First-principles data

Calculations on Pr on Li's site in LiPrO2 (space group P21/c) with r2SCAN with HSE06 band edges (remark: further charges may be stable) yield a non-4f unpaired-electron count for net charge +2 of 0.00, a non-4f unpaired-electron count for net charge +1 of 1 and a non-4f unpaired-electron count for net charge -1 of 1. With r2SCAN with HSE06 band edges, we obtain for a Ho substitutional on Ca (HoCa) in Ca2GeO4 (space group Pnma) (direct coordinates 0.22 0.25 0.49, Wyckoff symbol 4c) (remark: further charges may be stable) a non-4f unpaired-electron count for net charge +1 of 0.00 and a non-4f unpaired-electron count for net charge 0 of 1. With r2SCAN with HSE06 band edges, we obtain for a Pm substitutional on K (PmK) in K4B10O19H4 (space group C2/c) (at (0.22, 0.39, 0.35), Wyckoff 8f) a non-4f unpaired-electron count for net charge +2 of 0.00, a non-4f unpaired-electron count for net charge +1 of 1, a non-4f unpaired-electron count for net charge 0 of 0.00, a non-4f unpaired-electron count for net charge -1 of 1 and a non-4f unpaired-electron count for net charge -2 of 0.00. Calculations on an Er vacancy (VEr) in ErNaS2 (space group R-3m) with r2SCAN with HSE06 band edges (remark: further charges may be stable) yield a non-4f unpaired-electron count for net charge +3 of 0.00, a non-4f unpaired-electron count for net charge +1 of 0.00, a non-4f unpaired-electron count for net charge -2 of 1 and a non-4f unpaired-electron count for net charge -3 of 0.00.